Calculated properties

90° head-to-tail DW on (011) in o-HfO2 (Pca2_1), a twin that exchanges b and c, by the operation (a,c,b) by r²SCAN+rVV10 (remark: not checked against measurements) => calculated band gap (of a single domain, on the supercell's k-mesh) 5.0 eV, calculated band gap (with the walls, on the supercell's k-mesh) 4.9 eV, E_VBM − E_VBM(single domain) 0.06 eV, CBM shift with respect to the single domain 0.01 eV, size of the potential step across the wall 0.12 eV
gas-phase ligand exchange Ta((CH3)3CN)(N(CH3)2)3 + AlH3 → TaH((CH3)3CN)(N(CH3)2)2 + AlH2(N(CH3)2) by PW6B95-D3(BJ)//ωB97X-D3(BJ) (remark: not checked against measurements) => heat of reaction ΔH at 298 K -6.0 kJ mol⁻¹
gaseous PH2(NiPr2) by PBE0-D3(BJ) => P-H internuclear separation (center-ligand) 1.427 Å, P-N internuclear separation (center-ligand) 1.684 Å, IAO atomic charge at the P center 0.35 e, net Bader charge on the P center 1.77 e
vacant N site near the interface of Si3N4 on both polar faces of GaN, GaN(000-1)/a-Si3N4, N face, interface 2, 4.0 Å into a-Si3N4, site coordinated by 3 Si by HISS (remark: one site in one model; shallow levels aren't counted; the defect moves or rebonds away from this site) => stable charge state at the VBM of GaN 3 e, stable defect charge state at EF = EC of GaN -1 e
amorphous SiO2 with 4.1 OH per nm², reaction O-H* + HfCpCl3 → O-HfCl3* + CpH (HfCpCl3 = trichloro(cyclopentadienyl)hafnium), 1.45 nm² cell by HSE06-D3(BJ)//r²SCAN+rVV10 (remark: r2SCAN+rVV10 missed its lab check on barriers; one patch of a glass that a learned potential made; the reference surface relaxed to a lower form; the slab has a lower form) => transition-state level, with the zero of energy at the separated reactants 0.01 eV
Ga2O3 with an amorphous structure, O atom (bonded to 3 Ga; 3.80 Å from the defect) at an O vacancy (charge +2; the missing O was bonded to 3 Ga; nearest metals Ga at 2.4 Å, Ga at 2.4 Å, Ga at 3.0 Å, Ga at 3.2 Å and Ga at 3.5 Å) by r2SCAN meta-GGA (remark: such values missed their lab check; a learned potential made the glass; includes a lasting rearrangement of the glass) => C_Q (e²qQ/h) of ¹⁷O 5.60 MHz, electric field gradient asymmetry parameter 0.19
(111)-oriented bixbyite-phase Y2O3 with HCl adsorbed on its previously bare surface at an areal density of 4.6 nm⁻², removal of one surface atom as YCl3(g), 1.94 nm² supercell by rev-vdW-DF2//r²SCAN+rVV10 (remark: not checked against measurements; a rebuilt layer, which a real surface needn't reach; an upper bound) => lowest removal energy found among the sites, with any ligands supplied by the surface 6.17 eV
gaseous Li(allyl), name: (allyl)lithium by ωB97M-V//ωB97X-D3(BJ) (remark: more diffuse functions might bind the anion more) => Li 2s component of the MO hosting the attached electron after geometry relaxation of the anion 73 %, excess-electron orbital weight outside the occupied free-atom shells (relaxed anion) 24 %, RMS radius of the excess-electron orbital in the relaxed anion 4.1 Å
appearance of O⁺ from gaseous AsO2(OH) under electron impact (co-products: AsO(OH) + 2 e⁻) by CCSD(T)//ωB97X-D3(BJ) (remark: not checked against measurements) => reaction threshold energy from thermochemistry at 0 K 16.46 eV
clean W(110) surface, reaction Mo(PhEt)2 → C16H19Mo* + H* (by C-H scission; Mo(PhEt)2 = bis(ethylbenzene)molybdenum) at a full inhibitor layer of aniline (bound by aniline → C6H6N* + ½ H2; 2.0 per nm²), surface cell area 1.48 nm², p = 10 Pa by transition-state theory on rev-vdW-DF2//r²SCAN+rVV10 (remark: not checked against measurements; with estimated vibrations) => Arrhenius activation energy of the surface reaction starting from the adsorbed state at 250 °C 0.03 eV, log10 of the rate constant from the adsorbed state in s⁻¹ at 250 °C 11.3, base-10 logarithm of the reverse rate coefficient in s⁻¹ at 250 °C 7.3
gas-phase dissociative ionization e⁻ + TiF2(NMe2)2 → TiF2(NMe2)⁺ + NMe2 + 2 e⁻ by B2GP-PLYP-D3(BJ)//ωB97X-D3(BJ) (remark: not checked against measurements) => reaction threshold energy from thermochemistry at 0 K 10.66 eV
wurtzite AlN co-doped with Mg (12.5% of cation sites) and Sn (12.5% of cation sites), zero pressure, one Al36Mg6Sn6N48 SQS by DFT-LDA (remark: the same calculation in r2SCAN+rVV10 missed its lab check) => ε∞,⊥ 4.89, optical dielectric constant along the c-axis 5.20
freestanding TiO2 thin film with (110) surfaces and 2 cation layers derived from the orthorhombic α-PbO2-type structure (Pbcn), 4.5 x 5.5 x 4.9 Å reference cell for hkl, uncovered surfaces by HSE06 on r²SCAN+rVV10 geometries (remark: not checked against measurements; these methods wrongly put other TiO2 phases below rutile) => E − E_bulk(rutile, P42/mnm) 451.6 meV per cation, energy of the parent bulk crystal relative to bulk rutile (P42/mnm) -6.7 meV per cation
bare amorphous InGaZnO4 substrate, N atom (bonded to 3 H, and to Zn of the surface; donating an H bond to O) of intact adsorbed NH3, coverage = 0.86/nm2 by r²SCAN ΔSCF on r²SCAN+rVV10 geometries (remark: not checked against measurements; one small patch, and a learned potential made the glass) => N 1s chemical shift referenced to the nitrogen atom bonded to 3 H in the free NH3 molecule 1.13 eV, initial-state term of ΔEB(N 1s) relative to N attached to 3 H in NH3 gas 3.08 eV, N 1s core-level shift minus its initial-state part, relative to N bonded to 3 H in gas-phase NH3 -1.95 eV
ferroelectric orthorhombic (Pca2_1) Hf0.5Zr0.5O2 with 3.12% uncompensated oxygen vacancies (per O site), zero stress, single Hf16Zr16O62 SQS, homogeneous polarization switching via the tetragonal phase by r2SCAN meta-GGA (remark: not checked against measurements) => polarization reversal barrier 63.2 meV per formula unit, energy offset of the reversed-polarization state from the starting state, without dopant migration 0.9 meV per formula unit, Psp (half the switching charge along c) 53.8 μC cm⁻²
clean TiN(100), reaction [C4H10O3P]* + Ru(chd)(CO)3 → [C4H10O3P]Ru(chd)(CO)2* + CO (Ru(chd)(CO)3 = tricarbonyl(1,3-cyclohexadiene)ruthenium) at a full inhibitor layer of butylphosphonic acid (bound by BuPO3H2 → PC4H10O3* + ½ H2; 5.6 per nm²), surface cell area 1.78 nm², p = 10 Pa by transition-state theory on r²SCAN+rVV10 (remark: not checked against measurements; from a constrained structure, not a true saddle; with estimated vibrations) => base-10 logarithm of the reactive sticking coefficient, 250 °C -81.2
Si2Ti (space group #70), vacancy-assisted Hf migration, Ti-site substitutional–vacancy pair, vacancy also on the Ti site, a shortest and c longest axis by optB86b-vdW on r²SCAN geometries (remark: the same calculation in r2SCAN missed its lab check; an upper bound) => Ea for diffusion at constant cv 3.77 eV
V_O with 2 added F near the a-HfO2/a-InGaZnO4 interface, z = 2.4 Å into amorphous InGaZnO4, with z = 0 at interface 1 by HSE06 hybrid DFT (remark: one site in one model; includes a wider rearrangement of the stack; a lower structure may be missing; not checked against measurements) => total detachment energy of 2 F to free atoms, Fermi level at the valence band edge of amorphous InGaZnO4 2.91 eV, energy released on binding 2 free F atoms, for EF at mid-gap of amorphous InGaZnO4 5.53 eV, energy released on binding 2 free F atoms, for EF = E_CBM of amorphous InGaZnO4 8.15 eV
an isolated pair of neutral Cr and Cu atoms, lowest electronic state found, spin-unrestricted by scalar-relativistic r²SCAN => ⟨S²⟩ at 0.6 Å 8.75, ⟨S²⟩ at 0.7 Å 3.77, ⟨S²⟩ at 0.8 Å 3.78, ⟨S²⟩ at 0.9 Å 3.77, ⟨S²⟩ at 1 Å 3.77, ⟨S²⟩ at 1.1 Å 3.79
reaction TiCl4(g) + Si2Cl6(g) → Ti(SiCl3)Cl3(g) + SiCl4(g) by transition-state theory with Eckart tunneling on PW6B95-D3(BJ)//ωB97X-D3(BJ) (remark: not checked against measurements) => log10 of the bimolecular rate constant in cm³/(molecule·s) at 100 °C (high-pressure limit) -43.2, log10 of the bimolecular rate constant in cm³/(molecule·s) at 200 °C (high-pressure limit) -37.3, log10 of the bimolecular rate constant in cm³/(molecule·s) at 300 °C (high-pressure limit) -33.4, log10 of the bimolecular rate constant in cm³/(molecule·s) at 400 °C (high-pressure limit) -30.7
(111) surface of iridium with 25% of its fcc hollows occupied by oxygen in a 2×2 superstructure, surface Ir atom (bonded to 9 Ir, and to N of the adsorbate; 1.1 Å below the adsorbate-free surface's top heavy atom) beside reacted N2O (split into N2 (on Ir) and O (on Ir)), coverage = 0.98/nm2 by RPBE ΔSCF on r²SCAN+rVV10 geometries (remark: other products may be lower) => Ir 4f7/2 core-level binding energy relative to EF (calibrated against one experimental peak) 60.72 eV, Ir 4f7/2 relative binding energy (substrate line set to zero) -0.09 eV
amorphous In-Ga-Zn oxide (In:Ga:Zn = 4:2:3), Zn atom (bonded to 4 O at 1.89 to 2.00 Å), defect-free, quenched sample 4 by r²SCAN with semicore states (remark: such values missed their lab check; a learned potential made the glass) => ⁶⁷Zn quadrupolar coupling constant C_Q 37.0 MHz
fluorinated (-111)-oriented slab of monoclinic ZrO2 with 18.0 × 10¹⁴ fluorine atoms per cm², reaction Zr* + 4 F* + 4 HCl(g) → Zr vacancy + ZrCl4(g) + 4 HF(g) at a top Zr atom (originally bonded to already come out onto the surface, 6.4 Å from its site, and has 6 F), reconstructed surface, 1.33 nm² cell by HSE06-D3(BJ)//r²SCAN+rVV10 (remark: r2SCAN+rVV10 missed its lab check on which materials etch; the surface has many rebuilt forms, and lower ones may exist; the surface is metastable, as it has a lower form) => ΔE_rxn per atom removed (overall reaction) 3.02 eV
the aqueous cleavage of the Ge-O bond of GeCl2(OH)-OGeH3 (a cluster model of GeO2) by F⁻, 3 further explicit waters, etchant at 1 mol/L, associative path by r²SCAN-D4/SMD//B3LYP-D4 (remark: this method missed its lab check) => ΔG(separated reactants → reactant complex) at 25 °C 11.8 kJ mol⁻¹, activation free energy from the separated reactants to the first transition state (Ge–F bond formation) at 25 °C 23.4 kJ mol⁻¹, Gibbs energy change from the separated reactants to the first intermediate (adduct) at 25 °C -12.3 kJ mol⁻¹, G(TS2) − ΣG(isolated reactants) for the Ge–O bond-forming step at 25 °C 5.0 kJ mol⁻¹, Gibbs free energy of the second intermediate (adduct) relative to the separated reactants at 25 °C -4.7 kJ mol⁻¹, ΔG‡ of TS3 (step with 3 H transfers) with respect to the separated reactants at 25 °C 11.5 kJ mol⁻¹
bare CoSi2(111), ending in a Si-Co-Si trilayer, O atom (bonded to S) of intact adsorbed SOCl2, coverage 0.91 per nm² by r²SCAN on r²SCAN+rVV10 geometries (remark: at best metastable, as a reacted form is lower) => Bader effective charge of oxygen in the ground state -1.20 e, QTAIM charge of O in the presence of the core hole, including the hole's charge -0.76 e, number of electrons gained by the adsorbate on core-hole formation from Bader analysis, which overestimates the charge transfer 0.78
amorphous In-Ga-Zn oxide (In:Ga:Zn = 3:1:2), O atom (bonded to 1 In, 1 Ga and 1 Zn; 2.92 Å from the defect) at an O vacancy holding one H (charge +1; as H on metal; the missing O was bonded to 1 In and 3 Zn; nearest metals Zn at 2.0 Å, In at 2.1 Å, Zn at 2.4 Å, Zn at 2.5 Å and Zn at 3.4 Å) by HSE06 on r²SCAN geometries (remark: such values missed their lab check; a learned potential made the glass) => C_Q (e²qQ/h) of ¹⁷O 5.81 MHz
reaction RhCp(CO)2* → Rh(cyclo[CCHCHCHCH])(CO)2* + H* on Rh(111) precovered with 5.7 CO per nm², supercell area of 1.57 nm² by r²SCAN+rVV10//rev-vdW-DF2 (remark: the same calculation in rev-vdW-DF2 missed its lab check on clean surfaces' barriers; the barrier may be too high, as the path starts above the reactants' lowest state; the slab's lower magnetic state isn't used) => activation energy from the adsorbed reactant 0.72 eV, reverse Ea relative to isolated adsorbed products 1.47 eV, transition-state energy relative to the gas-phase reactant -3.20 eV
gas-phase dissociation of the weakly bound complex CHCl2Br⁻ into CHClBr and Cl⁻ by ωB97M-V//ωB97X-D3(BJ) (remark: not checked against measurements) => ΔE_diss(0 K) 0.88 eV
wurtzite AlN co-doped with Ca (16.7% of cation sites) and Hf (16.7% of cation sites), (0001) epitaxial film, +1% biaxial strain, alloy modeled by one Al32Ca8Hf8N48 SQS by DFT-LDA (remark: not checked against measurements) => unit-cell parameter a 3.310 Å, cell parameter c 5.023 Å
gas-phase reaction TaCl4(OSiH3) → TaCl4 + OSiH3 by a collision-limit estimate on ωB97M-V//PBE0-D3(BJ) (remark: not checked against measurements) => log10 of the upper limit to the high-pressure-limit rate constant (s⁻¹) at 200 °C -29.5, log10 of the upper limit to the high-pressure-limit rate constant (s⁻¹) at 300 °C -21.1, log10 of the upper limit to the high-pressure-limit rate constant (s⁻¹) at 400 °C -15.1
reaction AlH(N(CH3)2)2* → AlH(N(CH3)2)* + N(CH3)2* on Al-terminated RuAl(100) by RPBE//rev-vdW-DF2 (remark: this method puts whole depositions too far uphill) => reaction energy with each species adsorbed separately 0.75 eV
Ga(NMe2)3 adsorbed on hydroxylated wurtzite ZnO(0001), with 5.6 bridging OH per nm², non-dissociative adsorption, θ = 0.92 nm⁻² by r²SCAN+rVV10 (remark: the slab has an unscreened polarization field; a bond of the surface opens) => net charge of the adsorbed species by Bader partitioning 0.05 e, adsorbate-induced shift of the vacuum level 0.61 eV